Crystal, Case, Functional, Remark, "Interlayer relaxation between cation layers 1 and 2 relative to the bulk (numbered from the surface, averaged over both faces) [%]", "Interlayer relaxation between cation layers 2 and 3 relative to the bulk (numbered from the surface, averaged over both faces) [%]", "Interlayer relaxation between cation layers 3 and 4 relative to the bulk (numbered from the surface, averaged over both faces) [%]", "Interlayer relaxation between cation layers 4 and 5 relative to the bulk (numbered from the surface, averaged over both faces) [%]", "Interlayer relaxation between cation layers 5 and 6 relative to the bulk (numbered from the surface, averaged over both faces) [%]", "Interlayer relaxation between cation layers 6 and 7 relative to the bulk (numbered from the surface, averaged over both faces) [%]"
a free-standing (100) film of 12 cation layers cut from polar orthorhombic (Pca21) HfO2, "polar axis c, bare", r2SCAN+rVV10, this method missed its lab check, 1.3, 0.8, 0.3, 0.1, 0.1, 0.1